{"compound": "aluminium arsenide", "system": "Ru hopping between interstitial positions, path: the lowest for long-range travel, charge 0", "method": "r2SCAN meta-GGA", "remark": "not checked against measurements", "E_m [eV]": 1.47, "migration volume (positive if pressure raises the barrier) [Å³]": 8.5, "lowest slope of migration energy vs. tensile biaxial strain in the (001) plane among hop orientations [meV/%]": -67, "dE_m/dε for in-plane biaxial strain, (001) plane (ε > 0 in tension, max. over orientations) [meV/%]": -22, "minimum strain derivative of the migration barrier over orientations, uniaxial stress along [110] (tensile strain positive) [meV/%]": -33, "(∂E_m/∂ε)_max over orientations, uniaxial stress along [110], tension positive [meV/%]": -5}
{"compound": "Ta2C", "space_group": "P-3m1", "system": "Y migration by the vacancy mechanism, on Ta's site, paired with a vacancy of Ta", "method": "PBEsol on r2SCAN geometries", "remark": "not checked against measurements; activation energies built on it missed their lab check", "in-plane migration barrier, (001) plane [eV]": 4.20, "E_m (3D), upper bound [eV]": 6.43, "peak energy of the highest impurity–vacancy exchange step, measured from the most strongly bound impurity–vacancy pair [eV]": 3.07}
{"compound": "diffusion of the Sc vacancy along the coincidence interface of Al3Sc(111) with N-terminated wurtzite AlN(000-1)", "system": "domain-matched at 4:13 surface unit cells, 13.9° twist, AlN carrying strains of 3.2% and 3.2%", "method": "r2SCAN meta-GGA", "remark": "this method missed its lab check; an idealized interface", "activation energy for migration along [10-1] [eV]": 2.75, "activation energy for migration along [-12-1] [eV]": 2.97, "minimum migration barrier over directions, relative to the bulk value [eV]": -1.12, "migration barrier in the easiest direction minus the bulk's, plus the segregation energy [eV]": -1.94}
{"compound": "trinickel silicide", "space_group": "Pm-3m", "system": "Zn hopping between interstitial positions", "method": "PBEsol on r2SCAN geometries", "remark": "not checked against measurements", "in-plane migration barrier, (001) plane [eV]": 0.71, "migration barrier in all three dimensions [eV]": 1.28, "dissolution energy of Zn at the rate-limiting saddle point (reference: bulk zinc) [eV]": 4.59, "E_int − E_min, with E_int for the true interstitial and E_min for the lowest-energy form, on a host site [eV]": 0.58, "interstitial migration energy E_m along a path that never takes a substitutional site [eV]": 1.06}
{"compound": "TaSi2", "space_group": "P6222", "system": "Re migration by the vacancy mechanism, on Ta's site, paired with a vacancy of Ta", "method": "r2SCAN meta-GGA", "remark": "not checked against measurements; an upper bound; activation energies built on it missed their lab check", "E_m along [001] [eV]": 5.97, "E_m (3D), upper bound [eV]": 6.17, "peak energy of the highest impurity–vacancy exchange step, measured from the most strongly bound impurity–vacancy pair [eV]": 5.71}
{"compound": "molybdenum monophosphide", "space_group": "P-6m2", "system": "Zn diffusing by the vacancy mechanism, substitutional on the P site, paired with V_P", "method": "PBEsol on r2SCAN geometries", "remark": "not checked against measurements; activation energies built on it missed their lab check", "in-plane migration barrier, (001) plane [eV]": 1.93, "E_m (3D), upper bound [eV]": 4.75, "peak energy of the highest impurity–vacancy exchange step, measured from the most strongly bound impurity–vacancy pair [eV]": 1.37}
{"compound": "the Ti adatom on Si-terminated C49 TiSi2(021)", "system": "top atoms shifted to the lowest form found in the cut's own cell", "method": "RPBE", "remark": "the same calculation in r2SCAN missed its lab check on pure metals' adatoms; a lower path may exist; uses lower magnetic states in which it wasn't relaxed", "migration barrier perpendicular to [100] [eV]": 1.18, "sum of formation and migration energies for diffusion across [100], stoichiometric composition at 300 °C [eV]": 2.68}
{"compound": "vanadium aluminium carbide", "space_group": "P63/mmc", "system": "Ta hopping between interstitial positions", "method": "r2SCAN meta-GGA", "remark": "not checked against measurements", "in-plane migration barrier, (001) plane [eV]": 1.86, "E_m (3D), upper bound [eV]": 5.53, "dissolution energy of Ta at the rate-limiting saddle point (reference: bulk tantalum) [eV]": 6.02}
{"compound": "RhAl", "space_group": "Pm-3m", "system": "Cr migration by the vacancy mechanism, on Al's site, paired with a vacancy of Al", "method": "RPBE on r2SCAN geometries", "remark": "not checked against measurements; activation energies built on it missed their lab check", "migration barrier in all three dimensions [eV]": 2.68, "peak energy of the highest impurity–vacancy exchange step, measured from the most strongly bound impurity–vacancy pair [eV]": 2.68}
{"compound": "ruthenium monosilicide", "space_group": "Pm-3m", "system": "Cd hopping between interstitial positions", "method": "optB86b-vdW on r2SCAN geometries", "remark": "not checked against measurements; sensitive to the numerical settings", "migration barrier in all three dimensions [eV]": 2.68, "dissolution energy of Cd at the rate-limiting saddle point (reference: bulk cadmium) [eV]": 10.22}
{"compound": "zirconium boride", "space_group": "P6/mmm", "system": "Ti diffusing by the vacancy mechanism, substitutional on the Zr site, paired with V_Zr", "method": "HSE06 on r2SCAN geometries", "remark": "not checked against measurements; a hybrid on so coarse a k-mesh is unreliable in a metal; activation energies built on it missed their lab check", "in-plane migration barrier, (001) plane [eV]": 6.01}
{"compound": "niobium trialuminide", "space_group": "I4/mmm", "system": "W diffusing by the vacancy mechanism, starting from an W_Al–V_Al pair, whose minimum-energy arrangement puts W on the Nb sublattice", "method": "PBEsol on r2SCAN geometries", "remark": "not checked against measurements; an upper bound; activation energies built on it missed their lab check", "in-plane migration barrier, (001) plane [eV]": 1.25, "E_m (3D), upper bound [eV]": 1.80, "peak energy of the highest impurity–vacancy exchange step, measured from the most strongly bound impurity–vacancy pair [eV]": 1.17}